α-CeIr₂Si₂, (1 0 0)-oriented surface, film thickness 4.1 Å by PET-OMat-S (machine-learned potential) → E_surf 1.68 J/m^2
sodium bismuthide (Fm-3m), (1 1 0)-oriented surface, film thickness 16.1 Å by LDA (remark: doubtful: it includes the strain energy of another functional's geometry) → E_surf 0.41 J/m^2
AlBNSb (R3m), (11-20)-oriented surface, film thickness 5.1 Å by PBEsol → E_surf 0.72 J/m^2
ordered CdS₀.₅Se₀.₅ (R-3m), (11-20)-oriented surface, film thickness 5.9 Å by PET-MAD-S 1.6 (machine-learned potential) → E_surf 0.78 J/m^2
NbS2 (P42/mnm), (100) surface, 6.0 Å film by SevenNet-0 (machine-learned potential) → E_surf -0.14 J/m^2
KS₂Y (R-3m), (11-20)-oriented surface, film thickness 4.0 Å by AM05 → E_surf 0.53 J/m^2
γ-CuTi (P4/nmm), (0 0 1)-oriented surface, film thickness 5.9 Å by PET-OMat-S (machine-learned potential) → E_surf 2.42 J/m^2
InN₄Sc₂Y (I-4m2), (1 0 0)-oriented surface, film thickness 9.3 Å by CHGNet 0.3.0+D3(BJ) (machine-learned potential) → E_surf 0.88 J/m^2
NNbTa (P3m1), (11-20)-oriented surface, film thickness 4.6 Å by AM05 (remark: doubtful: it includes the strain energy of another functional's geometry) → E_surf 3.03 J/m^2
niobium phosphide (P-6m2), (11-20)-oriented surface, film thickness 8.3 Å by PBE → E_surf 2.32 J/m^2
monoclinic AlNbO4 (C2/m), (100) surface, 17.5 Å film by PBE → E_surf 1.38 J/m^2
MoSi₆W₂ (C222), (0 0 1)-oriented surface, film thickness 6.6 Å by r2SCAN (remark: doubtful: it includes the strain energy of another functional's geometry) → E_surf 2.21 J/m^2
Ge₂Ru₂Th (I4/mmm), (1 0 0)-oriented surface, film thickness 6.4 Å by r2SCAN → E_surf 2.04 J/m^2
Se₄SnTi (Imma), (1 1 0)-oriented surface, film thickness 10.4 Å by PBE (remark: doubtful: it includes the strain energy of another functional's geometry) → E_surf 0.15 J/m^2
double perovskite Ba₂CaMoO₆, (1 1 0)-oriented surface, film thickness 12.0 Å by PET-MAD-S 1.6+D3(BJ) (machine-learned potential) → E_surf 1.27 J/m^2
Al₂NiPt (Pmn2₁), (1 0 0)-oriented surface, film thickness 4.1 Å by PBEsol → E_surf 1.80 J/m^2